harmonic transition-state theory on optB88-vdW//rev-vdW-DF2 run on bond-breaking step CH₃CH₂I* → CH₃CHI* + hydrogen adatom on rhodium (111) with a preadsorbed PF₃ density of 3.0 nm⁻², 1.01 nm² cell (remark: the same calculation in rev-vdW-DF2 missed its lab check on clean surfaces' barriers; the barrier may be too high, as the path starts above the reactants' lowest state; only an estimate, as no saddle converged; may be too fast, as any rise to the separated fragments isn't counted; a reactant or product has no intact minimum; further bonds break past the saddle) finished: log10 of the forward rate coefficient in s⁻¹ at 200 °C = 4.0, log10 of the forward rate coefficient in s⁻¹ at 300 °C = 5.5, log10 of the forward rate coefficient in s⁻¹ at 400 °C = 6.6